{"formula": "hexagonal PdTe", "case": "Nb on the Pd site, site fraction 1/16", "xc": "DFT (PBEsol)", "substitution energy [eV]": 0.71}
{"formula": "ZrGeO₄(101) slab", "sg": "I4₁/a", "case": "d_slab = 8.8 Å", "xc": "hybrid DFT (HSE06)", "mean NN distance [Å]": 1.811, "distance between the top and bottom atomic planes of the slab [Å]": 8.238, "minimum atomic pair distance r_min [Å]": 1.722}
{"formula": "KNa2VO4", "sg": "I-42m", "case": "(100) surface, 11.5 Å film", "xc": "vdW-DF-cx", "ionisation energy [eV]": 5.81}
{"formula": "B2 PdCu", "sg": "Pm-3m", "measured": "a = 2.99 Å (CsCl type)", "xc": "DFT (r2SCAN)", "lattice parameter a [Å]": 2.983}
{"formula": "AlPtY₂(110) slab", "sg": "P4/mmm", "case": "d_slab = 12.5 Å", "xc": "SG4", "work function φ [eV]": 3.49}
{"formula": "Pt₇MnSr₂P₃", "sg": "F222", "xc": "DFT (PBEsol)", "density of states within about 0.4 eV of the Fermi energy [states/eV per atom]": 0.397, "spin polarisation of the electronic states near the Fermi level [%]": 12.32, "largest local spin magnetic moment μ_spin [Bohr magnetons]": 4.060}
{"formula": "Hf3RhCoCuAl3", "sg": "P-6", "case": "neutral Cu-on-Hf antisite, 27-atom cell, from the pure elements", "xc": "r2SCAN+SOC", "remark": "doubtful: it includes the strain energy of another functional's geometry", "formation energy [eV]": 2.29}
{"formula": "ordered YTa₀.₅Nb₀.₅Si", "sg": "P-4m2", "case": "neutral interstitial H atom, relative to the pure elements, supercell of 24 atoms", "xc": "BLYP", "remark": "doubtful: it includes the strain energy of another functional's geometry", "formation energy [eV]": -0.95}
{"formula": "GaPd₂Mg", "sg": "P4/mmm", "case": "neutral Mg vacancy defect, 32-atom supercell", "xc": "DFT (r2SCAN)", "average outward displacement of the defect's nearest neighbors [Å]": -0.049, "largest host-atom relaxation distance [Å]": 0.061}
{"formula": "GaCuRhTa", "sg": "F-43m", "case": "neutral Ta vacancy defect, relative to the pure elements, supercell of 32 atoms", "xc": "hybrid DFT (HSE06)", "remark": "doubtful: it includes the strain energy of another functional's geometry", "formation energy [eV]": 0.54}
{"formula": "Ni₃Sb(111) slab", "sg": "Pm-3m", "case": "d_slab = 8.5 Å", "xc": "DFT (r2SCAN)", "specific surface energy [J/m^2]": 1.22}
{"formula": "Ga₂Sc₅N₇(100) slab", "sg": "C2/m", "case": "d_slab = 9.8 Å", "xc": "r2SCAN+SOC", "ionisation energy [eV]": 5.10}
{"formula": "CoMo₄Ta₅", "case": "slab model of the (110) surface, about 9 Å thick, with ruthenium in place of the outermost cobalt", "xc": "DFT (PBEsol)", "magnetic moment [μ_B/atom]": 0.04}
{"formula": "CuTiZr(100) slab", "sg": "I4mm", "case": "d_slab = 9.2 Å", "xc": "r2SCAN-L", "density of states within about 0.2 eV of the Fermi energy [states/eV per atom]": 1.205}
{"formula": "NbWMoS6", "sg": "P3m1", "xc": "optB88-vdW", "density of states within about 0.4 eV of the Fermi energy [states/eV per atom]": 0.259}
{"formula": "Ga₄Cu₃Sr₂Ge", "sg": "P-4m2", "case": "Al on the Ge site, site fraction 1/4", "xc": "DFT (r2SCAN)", "lattice parameter a [Å]": 4.242, "c-axis length [Å]": 10.63, "mean distance between the dopant and its 4 nearest neighbours [Å]": 2.597, "change in average atomic volume [%]": 0.047}